At the RPBE level, Nb on Ni's site in Ni [Fm-3m] shows a solute local moment of -0.2 μB and a total magnetization change on defect formation of -4.5 μB.

According to RPBE, C at an interstitial site (C_{i}) in hcp Co (in the lowest-energy configuration along its migration path) has a solute local moment of -0.1 μB and a total magnetization change on defect formation of -1.8 μB.

According to PBEsol, a substitutional Co atom (CoAu) in face-centered cubic Au has a solute local moment of 1.8 μB and a total magnetization change on defect formation of 1.6 μB.